Simulation summary

SiH2CH3/NiSi(111) adsorption system (Ni/Si-terminated, 7.8 Ni/nm² preadsorbed), cell cross-section 1.16 nm^2
functional: r2SCAN+rVV10//rev-vdW-DF2
remark: the same calculation in rev-vdW-DF2 missed its lab check on clean surfaces; a bond is so stretched that an adsorbate may be little more than its pieces; an adsorbed state may be short-lived
energy of formation from CH4(g), SiH4(g) and H2(g): -1.76 eV
change in adsorption energy relative to the clean surface (positive = weaker binding): -0.96 eV